Relaxed structures from a DFT study of Ag at the coincidence interface of Ru(0001) with Ta-terminated WC-type TaN(0001)

They can include metastable forms and reference structures, such as a clean host or a free molecule. Learned potentials proposed many of the starting structures, and made any amorphous part.

A periodic cell (AgN39Ru95Ta52), relaxed in r2SCAN with the first 42 atoms held:
187
Lattice="10.8172 0 0 -5.4086 9.368 0 -5.4086 3.1227 23.8692" pbc="T T T"
Ru -0.046 1.542 0.071
Ru 8.016 1.461 0.108
Ru 2.66 1.69 0.108
Ru -1.348 3.868 0.1
Ru 1.404 4 0.096
Ru -2.651 6.147 0.096
Ru -0.004 6.244 0.089
Ru 5.537 6.213 0.108
Ru 2.725 6.268 0.1
Ru -4.056 8.632 0.071
Ru -1.39 8.596 0.1
Ru 1.235 8.585 0.096
Ru 4.089 8.559 0.071
Ru 5.303 1.584 0.248
Ru 6.787 3.802 0.248
Ru 4.124 3.978 0.248
N 0.848 2.87 20.222
N -6.237 6.509 20.219
N -3.352 7.193 20.222
N 2.492 8.669 20.222
N -5.413 9.367 20.196
N -2.526 10.082 20.219
N -7.475 11.509 20.219
N 3.747 3.616 20.254
N -4.156 4.309 20.254
N -1.231 5.017 20.259
N 1.672 5.795 20.259
N -0.453 7.92 20.259
N 0.396 10.807 20.254
Ta 5.404 3.121 21.706
Ta -2.441 3.787 21.707
Ta 0.52 4.522 21.709
Ta 3.342 5.363 21.707
Ta -4.619 5.99 21.709
Ta -1.757 6.651 21.709
Ta 1.225 7.559 21.709
Ta -6.657 8.221 21.673
Ta -3.798 8.862 21.673
Ta -0.914 9.583 21.707
Ta -8.734 10.367 21.709
Ta -5.783 11.017 21.673
Ta -2.886 11.743 21.709
Ru -0.007 4.679 2.217
Ru -1.363 7.029 2.22
Ru 1.351 7.026 2.219
Ru 4.096 7.021 2.248
Ru -5.415 9.367 2.244
Ru -1.386 2.303 2.253
Ru 6.751 2.296 2.321
Ru 1.315 2.35 2.256
Ru 4.015 2.369 2.317
Ru -2.699 4.668 2.275
Ru 2.709 4.704 2.269
Ru 5.443 4.702 2.318
Ru -4.039 7.048 2.262
Ru 2.706 9.338 2.262
Ru -2.73 9.406 2.251
Ru -0.029 9.367 2.275
Ru -0.008 6.243 4.34
Ru 8.106 1.539 4.391
Ru -0.01 1.559 4.364
Ru 2.676 1.572 4.379
Ru 5.385 1.558 4.398
Ru -1.359 3.899 4.356
Ru 1.339 3.908 4.363
Ru 4.051 3.914 4.409
Ru 6.759 3.899 4.401
Ru -2.703 6.247 4.363
Ru 2.705 6.247 4.366
Ru 5.417 6.257 4.381
Ru -4.063 8.598 4.372
Ru -1.365 8.593 4.365
Ru 1.337 8.572 4.355
Ru 4.06 8.574 4.365
Ru -1.359 2.34 6.478
Ru 1.33 2.339 6.537
Ru 4.036 2.336 6.54
Ru 6.746 2.347 6.499
Ru -2.717 4.696 6.528
Ru -0.026 4.679 6.501
Ru 2.686 4.674 6.528
Ru 5.398 4.696 6.542
Ru -4.059 7.042 6.53
Ru -1.359 7.045 6.498
Ru 1.352 7.01 6.501
Ru 4.065 7.019 6.533
Ru 2.702 9.334 6.482
Ru -5.422 9.373 6.535
Ru -2.717 9.385 6.531
Ru 0.007 9.372 6.533
Ru -1.396 3.913 8.616
Ru 1.293 3.89 8.624
Ru -0.018 6.242 8.574
Ru 2.72 6.208 8.624
Ru -2.704 6.296 8.623
Ru 1.367 8.518 8.623
Ru -1.348 8.633 8.62
Ag 8.083 1.519 8.731
Ru -0.022 1.551 8.656
Ru 2.663 1.589 8.674
Ru 5.378 1.579 8.664
Ru 4.034 3.894 8.661
Ru 6.726 3.936 8.661
Ru 5.429 6.258 8.672
Ru 4.081 8.54 8.666
Ru -4.06 8.618 8.656
Ru -0.147 4.727 10.681
Ru 1.36 6.888 10.677
Ru -1.267 7.121 10.676
Ru 0.095 9.376 10.745
Ru 1.222 2.385 10.823
Ru 4.066 2.361 10.811
Ru 2.64 4.599 10.774
Ru 5.37 4.658 10.805
Ru -2.788 4.763 10.759
Ru 4.086 6.938 10.813
Ru -3.958 7.101 10.829
Ru -5.42 9.357 10.832
Ru -2.67 9.441 10.819
Ru -1.453 2.359 10.933
Ru 6.676 2.425 10.947
Ru 2.715 9.164 10.934
Ta 2.531 2.366 13.074
Ta 5.42 3.118 13.107
Ta -2.428 3.803 13.086
Ta 0.535 4.524 13.078
Ta 3.337 5.355 13.077
Ta -4.612 5.99 13.073
Ta -1.742 6.643 13.081
Ta 1.227 7.559 13.082
Ta -6.652 8.209 13.101
Ta -3.792 8.854 13.093
Ta -0.905 9.574 13.068
Ta 2.097 10.368 13.083
Ta -5.769 11.012 13.102
N 3.742 3.611 14.542
N -4.15 4.306 14.538
N -1.219 5.019 14.535
N 1.672 5.796 14.531
N -0.448 7.913 14.529
N 0.398 10.805 14.542
N -2.059 2.143 14.568
N 0.853 2.867 14.562
N 4.58 6.505 14.564
N -3.35 7.187 14.557
N 2.496 8.668 14.565
N -5.407 9.358 14.586
N -2.521 10.072 14.559
Ta 2.497 2.403 15.957
Ta 5.404 3.119 15.961
Ta -2.49 3.832 15.959
Ta 0.424 4.564 15.953
Ta 3.33 5.291 15.956
Ta -4.575 5.995 15.957
Ta -1.666 6.712 15.953
Ta 1.239 7.449 15.954
Ta -6.661 8.166 15.965
Ta -3.748 8.877 15.963
Ta -0.844 9.602 15.953
Ta 2.072 10.326 15.962
Ta -5.82 11.045 15.966
N 0.838 2.888 17.393
N 3.744 3.607 17.396
N -4.158 4.315 17.396
N -1.243 5.037 17.395
N 1.662 5.77 17.395
N -6.241 6.481 17.393
N -3.327 7.192 17.392
N -0.425 7.921 17.394
N 2.483 8.646 17.394
N -5.41 9.364 17.391
N -2.498 10.087 17.392
N 0.405 10.805 17.396
N -7.493 11.526 17.394
Ta 5.405 3.12 18.835
Ta -2.492 3.834 18.831
Ta 0.422 4.566 18.834
Ta 3.327 5.292 18.83
Ta -4.576 5.996 18.827
Ta -1.667 6.713 18.834
Ta 1.236 7.449 18.834
Ta -6.663 8.168 18.816
Ta -3.748 8.88 18.816
Ta -0.845 9.603 18.829
Ta -8.748 10.326 18.828
Ta -5.823 11.048 18.816
Ta -2.912 11.774 18.827

A periodic cell (AgN39Ru95Ta52), relaxed in r2SCAN with the first 42 atoms held:
187
Lattice="10.8172 0 0 -5.4086 9.368 0 -5.4086 3.1227 23.8692" pbc="T T T"
Ru -0.046 1.542 0.071
Ru 8.016 1.461 0.108
Ru 2.66 1.69 0.108
Ru -1.348 3.868 0.1
Ru 1.404 4 0.096
Ru -2.651 6.147 0.096
Ru -0.004 6.244 0.089
Ru 5.537 6.213 0.108
Ru 2.725 6.268 0.1
Ru -4.056 8.632 0.071
Ru -1.39 8.596 0.1
Ru 1.235 8.585 0.096
Ru 4.089 8.559 0.071
Ru 5.303 1.584 0.248
Ru 6.787 3.802 0.248
Ru 4.124 3.978 0.248
N 0.848 2.87 20.222
N -6.237 6.509 20.219
N -3.352 7.193 20.222
N 2.492 8.669 20.222
N -5.413 9.367 20.196
N -2.526 10.082 20.219
N -7.475 11.509 20.219
N 3.747 3.616 20.254
N -4.156 4.309 20.254
N -1.231 5.017 20.259
N 1.672 5.795 20.259
N -0.453 7.92 20.259
N 0.396 10.807 20.254
Ta 5.404 3.121 21.706
Ta -2.441 3.787 21.707
Ta 0.52 4.522 21.709
Ta 3.342 5.363 21.707
Ta -4.619 5.99 21.709
Ta -1.757 6.651 21.709
Ta 1.225 7.559 21.709
Ta -6.657 8.221 21.673
Ta -3.798 8.862 21.673
Ta -0.914 9.583 21.707
Ta -8.734 10.367 21.709
Ta -5.783 11.017 21.673
Ta -2.886 11.743 21.709
Ru -1.378 2.302 2.244
Ru -0.003 4.676 2.229
Ru -1.357 7.028 2.218
Ru 1.358 7.025 2.216
Ru -5.407 9.366 2.239
Ru -2.723 9.405 2.248
Ru 1.32 2.348 2.257
Ru 6.755 2.295 2.317
Ru 4.021 2.366 2.318
Ru -2.691 4.662 2.268
Ru 2.715 4.702 2.266
Ru 5.451 4.699 2.32
Ru -4.032 7.044 2.263
Ru 4.101 7.02 2.251
Ru 2.713 9.335 2.261
Ru -0.022 9.363 2.267
Ru 0.006 6.243 4.338
Ru 8.117 1.535 4.379
Ru -0.004 1.553 4.376
Ru 2.69 1.564 4.376
Ru 5.403 1.553 4.402
Ru -1.349 3.889 4.36
Ru 1.351 3.904 4.356
Ru 4.067 3.911 4.403
Ru 6.773 3.89 4.404
Ru -2.692 6.245 4.369
Ru 2.72 6.245 4.367
Ru 5.431 6.255 4.383
Ru -4.048 8.593 4.371
Ru -1.355 8.589 4.358
Ru 1.357 8.576 4.358
Ru 4.069 8.576 4.372
Ru -1.361 2.321 6.517
Ru 1.348 2.328 6.525
Ru 4.06 2.333 6.539
Ru 6.775 2.336 6.542
Ru -2.705 4.693 6.516
Ru -0.008 4.674 6.499
Ru 2.714 4.672 6.506
Ru 5.42 4.687 6.541
Ru -4.031 7.031 6.546
Ru -1.345 7.043 6.493
Ru 1.377 7.016 6.492
Ru 4.079 7.014 6.537
Ru -5.399 9.366 6.537
Ru -2.697 9.378 6.532
Ru 0.019 9.362 6.524
Ru 2.723 9.351 6.538
Ru 0.012 6.26 8.539
Ru -1.4 3.868 8.573
Ru 1.341 3.878 8.561
Ru 4.067 3.886 8.65
Ru 2.747 6.194 8.625
Ru -1.331 8.621 8.618
Ru 1.392 8.552 8.613
Ru 8.122 1.523 8.661
Ru -0.02 1.556 8.665
Ru 2.693 1.572 8.654
Ru 5.432 1.557 8.659
Ru 6.771 3.909 8.66
Ru -2.658 6.276 8.65
Ru 5.458 6.251 8.663
Ru -4.041 8.606 8.658
Ru 4.09 8.56 8.654
Ag -0.109 4.689 10.695
Ru 1.411 6.929 10.671
Ru -1.226 7.149 10.714
Ru -1.445 2.283 10.84
Ru 1.3 2.346 10.816
Ru 4.107 2.341 10.812
Ru 6.747 2.378 10.82
Ru 2.701 4.576 10.754
Ru 5.401 4.63 10.796
Ru -2.82 4.754 10.822
Ru 4.12 6.948 10.809
Ru -3.927 7.094 10.832
Ru 2.722 9.231 10.808
Ru -5.404 9.359 10.838
Ru -2.65 9.439 10.794
Ru 0.108 9.371 10.767
Ta 2.512 2.39 13.078
Ta 5.401 3.116 13.092
Ta -2.455 3.784 13.091
Ta 0.502 4.544 13.139
Ta 3.313 5.37 13.065
Ta -4.638 5.994 13.074
Ta -1.779 6.658 13.095
Ta 1.198 7.551 13.077
Ta -6.666 8.225 13.09
Ta -3.802 8.864 13.086
Ta -0.923 9.575 13.07
Ta 2.09 10.359 13.071
Ta -5.78 11.029 13.092
N 3.74 3.621 14.533
N -4.168 4.313 14.536
N 1.654 5.795 14.542
N -0.469 7.917 14.534
N 0.391 10.807 14.529
N -2.069 2.141 14.567
N 0.846 2.885 14.563
N -1.245 5.027 14.551
N 4.565 6.514 14.561
N -3.37 7.194 14.563
N 2.485 8.672 14.557
N -5.418 9.369 14.576
N -2.532 10.081 14.559
Ta 2.492 2.409 15.959
Ta 5.398 3.123 15.955
Ta -2.501 3.834 15.962
Ta 0.412 4.571 15.967
Ta 3.322 5.297 15.955
Ta -4.588 6 15.958
Ta -1.68 6.718 15.961
Ta 1.228 7.454 15.955
Ta -6.671 8.172 15.961
Ta -3.759 8.885 15.962
Ta -0.854 9.607 15.953
Ta 2.063 10.328 15.956
Ta -5.829 11.05 15.965
N 0.832 2.891 17.396
N 3.739 3.611 17.393
N -4.166 4.318 17.395
N -1.252 5.04 17.401
N 1.657 5.774 17.398
N -6.249 6.485 17.392
N -3.336 7.196 17.394
N -0.432 7.925 17.395
N 2.477 8.65 17.392
N -5.417 9.368 17.389
N -2.504 10.091 17.391
N 0.4 10.808 17.393
N -7.499 11.528 17.392
Ta 5.402 3.122 18.833
Ta -2.496 3.835 18.832
Ta 0.418 4.568 18.839
Ta 3.324 5.294 18.83
Ta -4.58 5.998 18.827
Ta -1.671 6.716 18.836
Ta 1.233 7.451 18.835
Ta -6.667 8.17 18.815
Ta -3.752 8.883 18.815
Ta -0.848 9.605 18.829
Ta -8.751 10.328 18.827
Ta -5.826 11.05 18.816
Ta -2.915 11.776 18.828

A periodic cell (AgN39Ru95Ta52), relaxed in r2SCAN with the first 42 atoms held:
187
Lattice="10.8172 0 0 -5.4086 9.368 0 -5.4086 3.1227 23.8692" pbc="T T T"
Ru -0.046 1.542 0.071
Ru 8.016 1.461 0.108
Ru 2.66 1.69 0.108
Ru -1.348 3.868 0.1
Ru 1.404 4 0.096
Ru -2.651 6.147 0.096
Ru -0.004 6.244 0.089
Ru 5.537 6.213 0.108
Ru 2.725 6.268 0.1
Ru -4.056 8.632 0.071
Ru -1.39 8.596 0.1
Ru 1.235 8.585 0.096
Ru 4.089 8.559 0.071
Ru 5.303 1.584 0.248
Ru 6.787 3.802 0.248
Ru 4.124 3.978 0.248
N 0.848 2.87 20.222
N -6.237 6.509 20.219
N -3.352 7.193 20.222
N 2.492 8.669 20.222
N -5.413 9.367 20.196
N -2.526 10.082 20.219
N -7.475 11.509 20.219
N 3.747 3.616 20.254
N -4.156 4.309 20.254
N -1.231 5.017 20.259
N 1.672 5.795 20.259
N -0.453 7.92 20.259
N 0.396 10.807 20.254
Ta 5.404 3.121 21.706
Ta -2.441 3.787 21.707
Ta 0.52 4.522 21.709
Ta 3.342 5.363 21.707
Ta -4.619 5.99 21.709
Ta -1.757 6.651 21.709
Ta 1.225 7.559 21.709
Ta -6.657 8.221 21.673
Ta -3.798 8.862 21.673
Ta -0.914 9.583 21.707
Ta -8.734 10.367 21.709
Ta -5.783 11.017 21.673
Ta -2.886 11.743 21.709
Ru -1.382 2.304 2.248
Ru -0.006 4.677 2.222
Ru -1.359 7.029 2.222
Ru 1.355 7.024 2.222
Ru 4.098 7.021 2.249
Ru -5.412 9.366 2.238
Ru -2.727 9.407 2.248
Ru 1.317 2.348 2.259
Ru 6.75 2.297 2.323
Ru 4.02 2.369 2.323
Ru -2.696 4.663 2.275
Ru 2.712 4.702 2.275
Ru 5.447 4.698 2.323
Ru -4.038 7.047 2.259
Ru 2.71 9.336 2.259
Ru -0.026 9.366 2.275
Ru 8.112 1.539 4.382
Ru -0.013 1.556 4.371
Ru 2.683 1.568 4.381
Ru 5.395 1.552 4.412
Ru -1.361 3.883 4.357
Ru 1.347 3.899 4.358
Ru 4.053 3.915 4.413
Ru 6.77 3.894 4.413
Ru -2.707 6.246 4.358
Ru -0.002 6.243 4.351
Ru 2.72 6.247 4.358
Ru 5.423 6.256 4.383
Ru -4.057 8.597 4.371
Ru -1.367 8.598 4.357
Ru 1.352 8.583 4.357
Ru 4.062 8.578 4.371
Ru -0.013 4.643 6.441
Ru 1.39 7.033 6.44
Ru -1.381 7.053 6.442
Ru -1.369 2.33 6.532
Ru 1.337 2.337 6.539
Ru 4.047 2.337 6.545
Ru 6.765 2.335 6.545
Ru -2.702 4.694 6.537
Ru 2.69 4.68 6.537
Ru 5.408 4.691 6.545
Ru -4.053 7.037 6.538
Ru 4.07 7.016 6.532
Ru -5.411 9.366 6.536
Ru -2.707 9.383 6.532
Ru 0.006 9.358 6.537
Ru 2.711 9.356 6.539
Ag 0 6.243 8.536
Ru 1.325 3.861 8.64
Ru -2.727 6.285 8.64
Ru 1.398 8.582 8.64
Ru -0.03 1.549 8.663
Ru 8.11 1.524 8.668
Ru 2.673 1.576 8.667
Ru 5.419 1.56 8.664
Ru -1.407 3.852 8.651
Ru 4.05 3.89 8.663
Ru 6.752 3.91 8.663
Ru 2.773 6.221 8.652
Ru 5.439 6.26 8.667
Ru -4.053 8.614 8.662
Ru 4.078 8.566 8.662
Ru -1.369 8.656 8.653
Ru -0.142 4.742 10.718
Ru 1.371 6.869 10.72
Ru -1.23 7.112 10.717
Ru -1.442 2.325 10.825
Ru 4.102 2.347 10.826
Ru 1.251 2.383 10.828
Ru 6.73 2.377 10.825
Ru 2.676 4.588 10.764
Ru 5.39 4.637 10.825
Ru -2.772 4.752 10.763
Ru 4.114 6.955 10.826
Ru -3.969 7.088 10.826
Ru 2.715 9.257 10.828
Ru -2.674 9.448 10.825
Ru 0.094 9.387 10.766
Ru -5.41 9.365 10.852
Ta 2.522 2.368 13.077
Ta 5.404 3.123 13.096
Ta -2.43 3.795 13.076
Ta 0.525 4.508 13.081
Ta 3.328 5.368 13.076
Ta -4.626 5.995 13.077
Ta -1.775 6.655 13.081
Ta 1.235 7.572 13.081
Ta -6.657 8.222 13.096
Ta -3.8 8.862 13.097
Ta -0.912 9.57 13.077
Ta 2.089 10.37 13.077
Ta -5.782 11.016 13.096
N 3.747 3.616 14.533
N -4.157 4.311 14.533
N -1.224 5.021 14.528
N 1.665 5.8 14.529
N -0.455 7.913 14.529
N 0.396 10.807 14.533
N -2.063 2.146 14.563
N 0.851 2.866 14.564
N 4.574 6.511 14.563
N -3.358 7.192 14.564
N 2.493 8.674 14.564
N -5.413 9.367 14.582
N -2.525 10.076 14.563
Ta 2.496 2.406 15.958
Ta 5.404 3.122 15.956
Ta -2.493 3.834 15.954
Ta 0.421 4.568 15.954
Ta 3.327 5.294 15.954
Ta -4.579 5.998 15.958
Ta -1.669 6.714 15.954
Ta 1.235 7.451 15.955
Ta -6.665 8.17 15.965
Ta -3.751 8.882 15.965
Ta -0.848 9.605 15.955
Ta 2.07 10.329 15.958
Ta -5.824 11.049 15.965
N 0.836 2.89 17.393
N 3.743 3.609 17.394
N -4.16 4.316 17.394
N -1.246 5.039 17.394
N 1.66 5.772 17.394
N -6.244 6.483 17.392
N -3.33 7.194 17.393
N -0.427 7.922 17.394
N 2.481 8.649 17.393
N -5.413 9.367 17.391
N -2.5 10.089 17.392
N 0.404 10.807 17.394
N -7.495 11.529 17.392
Ta 5.404 3.121 18.833
Ta -2.493 3.835 18.829
Ta 0.421 4.567 18.834
Ta 3.327 5.293 18.829
Ta -4.577 5.997 18.827
Ta -1.669 6.714 18.834
Ta 1.235 7.45 18.834
Ta -6.665 8.169 18.816
Ta -3.75 8.882 18.816
Ta -0.846 9.604 18.829
Ta -8.749 10.328 18.827
Ta -5.824 11.05 18.816
Ta -2.913 11.775 18.827

A slab (AgN39Ru96Ta52), relaxed in r2SCAN with the first 42 atoms held:
188
Lattice="10.8172 0 0 -5.4086 9.368 0 0 0 34.49" pbc="T T F"
N 2.883 0.714 13.628
N 8.751 2.142 13.628
N 0.848 2.871 13.631
N 4.58 6.51 13.628
N -3.352 7.194 13.631
N 2.492 8.67 13.631
N 5.404 9.367 13.605
N 5.805 1.44 13.663
N 3.747 3.616 13.663
N 6.661 4.31 13.663
N -1.231 5.018 13.668
N 1.672 5.795 13.668
N -0.453 7.921 13.668
Ta 4.495 0.215 15.116
Ta 7.492 1 15.118
Ta -0.374 1.65 15.082
Ta 2.523 2.375 15.118
Ta 5.404 3.122 15.115
Ta 8.376 3.787 15.116
Ta 0.52 4.523 15.118
Ta 3.342 5.363 15.116
Ta 6.198 5.991 15.118
Ta -1.757 6.651 15.118
Ta 1.225 7.56 15.118
Ta 4.16 8.221 15.082
Ta -3.798 8.863 15.082
Ru 4.09 2.314 17.349
Ru 6.762 2.387 17.349
Ru 5.362 4.665 17.349
Ru 2.726 0.024 17.378
Ru 1.235 2.34 17.374
Ru 9.427 2.351 17.378
Ru 2.607 4.584 17.386
Ru -2.748 4.813 17.386
Ru 4.06 6.991 17.378
Ru -4.005 7.124 17.374
Ru 0.128 9.337 17.386
Ru 2.757 9.27 17.374
Ru 5.404 9.367 17.368
Ru -0.106 4.707 17.526
Ru 1.378 6.925 17.526
Ru -1.285 7.102 17.526
Ag -0.424 7.923 4.363
Ta 4.559 0.29 6.504
Ta 7.485 0.964 6.497
Ta -0.42 1.681 6.499
Ta 2.494 2.405 6.506
Ta 5.401 3.122 6.508
Ta 8.314 3.842 6.508
Ta 0.414 4.561 6.499
Ta 3.326 5.286 6.507
Ta 6.238 6 6.505
Ta -1.704 6.687 6.505
Ta 1.293 7.431 6.504
Ta 4.158 8.163 6.503
Ta -3.751 8.886 6.493
N -0.421 7.926 7.947
N 0.002 0 7.96
N 2.904 0.73 7.967
N 5.819 1.45 7.971
N 8.729 2.156 7.965
N 0.825 2.888 7.965
N 3.741 3.604 7.974
N 6.653 4.321 7.974
N -1.257 5.034 7.971
N 1.668 5.76 7.971
N 4.573 6.484 7.971
N -3.34 7.199 7.967
N 2.501 8.647 7.966
Ta 4.571 0.237 9.362
Ta 7.482 0.959 9.361
Ta -0.419 1.681 9.356
Ta 2.492 2.405 9.365
Ta 5.405 3.122 9.37
Ta 8.317 3.84 9.368
Ta 0.412 4.566 9.365
Ta 3.325 5.285 9.368
Ta 6.237 6.002 9.366
Ta -1.666 6.725 9.363
Ta 1.24 7.447 9.363
Ta 4.157 8.166 9.358
Ta -3.747 8.886 9.355
N 10.814 -0.001 10.786
N 2.908 0.721 10.797
N 5.816 1.439 10.806
N 8.731 2.159 10.797
N 0.831 2.887 10.797
N 3.742 3.606 10.808
N 6.655 4.319 10.808
N -1.249 5.042 10.806
N 1.659 5.769 10.807
N 4.574 6.484 10.799
N -3.33 7.2 10.798
N -0.424 7.924 10.802
N 2.486 8.648 10.797
Ta 4.564 0.237 12.239
Ta 7.479 0.96 12.236
Ta -0.416 1.681 12.221
Ta 2.495 2.406 12.237
Ta 5.404 3.122 12.246
Ta 8.324 3.836 12.241
Ta 0.419 4.567 12.245
Ta 3.326 5.293 12.242
Ta 6.24 6 12.237
Ta -1.669 6.717 12.244
Ta 1.237 7.451 12.244
Ta 4.154 8.17 12.221
Ta -3.75 8.883 12.221
Ru 1.349 0.782 19.501
Ru 4.094 0.776 19.525
Ru 6.78 0.801 19.535
Ru 9.456 0.782 19.501
Ru -0.03 3.121 19.549
Ru 2.704 3.091 19.536
Ru 5.402 3.123 19.513
Ru 8.09 3.162 19.525
Ru 4.024 5.43 19.526
Ru 6.725 5.476 19.535
Ru -2.7 7.829 19.548
Ru 2.712 7.787 19.548
Ru 5.402 7.803 19.501
Ru 1.34 5.42 19.598
Ru -1.394 5.492 19.597
Ru 0.035 7.823 19.597
Ru 2.702 0.01 21.641
Ru 8.117 0 21.641
Ru 10.811 -0.001 21.621
Ru 1.342 2.332 21.64
Ru 4.055 2.337 21.641
Ru 6.756 2.347 21.642
Ru 9.448 2.339 21.641
Ru 5.397 4.681 21.641
Ru 4.059 7.017 21.641
Ru 6.75 7.034 21.64
Ru 5.416 0.015 21.653
Ru -0.018 4.677 21.678
Ru 2.706 4.664 21.653
Ru 8.087 4.686 21.653
Ru -1.357 7.04 21.678
Ru 1.358 7.018 21.677
Ru 1.343 0.778 23.799
Ru 4.051 0.78 23.805
Ru 6.758 0.783 23.808
Ru 9.461 0.781 23.799
Ru -0.009 3.118 23.803
Ru 2.696 3.118 23.807
Ru 5.401 3.123 23.797
Ru 8.106 3.125 23.805
Ru -1.364 5.465 23.807
Ru 1.347 5.461 23.807
Ru 4.047 5.464 23.805
Ru 6.749 5.468 23.807
Ru -2.716 7.811 23.803
Ru -0.005 7.811 23.807
Ru 2.702 7.809 23.803
Ru 5.4 7.81 23.799
Ru 2.696 0.002 25.943
Ru 5.4 0.002 25.943
Ru 8.107 -0.001 25.942
Ru 10.809 0 25.943
Ru 1.343 2.341 25.942
Ru 4.05 2.343 25.942
Ru 6.751 2.342 25.943
Ru 9.456 2.34 25.943
Ru -0.008 4.682 25.946
Ru 2.698 4.683 25.943
Ru 5.401 4.682 25.942
Ru 8.103 4.683 25.943
Ru -1.361 7.027 25.946
Ru 1.346 7.026 25.946
Ru 4.051 7.026 25.943
Ru 6.752 7.028 25.941
Ru 1.346 0.782 27.988
Ru 4.052 0.785 27.989
Ru 6.753 0.78 27.99
Ru 9.457 0.781 27.988
Ru -0.009 3.123 27.987
Ru 2.697 3.124 27.99
Ru 5.401 3.123 27.991
Ru 8.102 3.123 27.989
Ru -1.361 5.466 27.987
Ru 1.345 5.463 27.987
Ru 4.051 5.462 27.989
Ru 6.755 5.464 27.99
Ru -2.711 7.808 27.987
Ru -0.005 7.808 27.987
Ru 2.698 7.806 27.987
Ru 5.403 7.806 27.988
